Computed values

* Hf2PS2 (R-3m, No. 166): DFT (r2SCAN) calculated density 7.09 g cm⁻³, decomposition energy ΔEd (compound minus competing phases) 37 meV atom⁻¹, cohesive energy Ec 6.02 eV atom⁻¹, electronic density of states at the Fermi level N(EF) 0.27 per eV per atom
* YCu4Al (Cmmm, No. 65): DFT (r2SCAN) calculated electronic band gap 0.00 eV
* Mo(100)|CaO|MnO|MnO at +0.6% strain: VASP (PBE+U) electronic work function φ 2.62 eV, E_order 37.8 meV, thin-film stress -5.04 N/m, separation work 1.71 J m⁻²
* Si: silicon with 1 P added and 3 Si removed, in charge state +1, structure b8f67a: our DFT code (PBEsol) relative energy (starting structure = 0) -0.85 eV